Computed values

| Formula | Space group | Case | Theory | Os quadrupole coupling constant [mm/s] | Principal EFG component Vzz at the Os site [×10²¹ V/m²] | Asymmetry parameter of the electric field gradient at Os |
|---|---|---|---|---|---|---|
| Cl6CuOsTl | C2, No. 5 | osmium-189 Mössbauer spectra | r2SCAN+rVV10 | -19.99 | -28.1 | 0.01 |
| K3OsO4(OH)2 | P21/m | 189Os Mössbauer spectrum | DFT (r2SCAN) | -8.77 | -12.3 | 0.64 |
| Gd2IrO2OsP2 | P-4m2, No. 115 | osmium-189 Mössbauer spectra | DFT (r2SCAN) | 8.84 | 12.4 | 0.00 |
| AlBiO6Os | P312, No. 149 | osmium-189 Mössbauer spectra | DFT (r2SCAN) | -6.54 | -9.18 | 0.72 |